Simulation summary

formula; symmetry; system; method; remark; result
Ir4Ni; I4/m; -; DFT-r2SCAN; -; "lattice constant a 5.987 Å; c-axis length 3.781 Å; D_calc 20.28 g/cm³; mean distance to the closest neighbouring atom 2.661 Å; separation of the closest pair of atoms 2.658 Å"
trirutile-type MgBi₂O₆; -; substitutional Li impurity at the Bi site, 1 of 8 replaced; vdW-DF; doubtful: it includes the strain energy of another functional's geometry; ΔE_sub 3.02 eV
BaCuBSe₃(001) surface; C2/m; 21.2-Å-thick slab; r²SCAN+D4+SOC; -; calculated smallest direct gap 1.246 eV
ZrTiSi; P31m; neutral Si-on-Ti antisite, 27-atom cell, from the pure elements; PET-MAD-S 1.6 (machine-learned potential); -; E_f 0.66 eV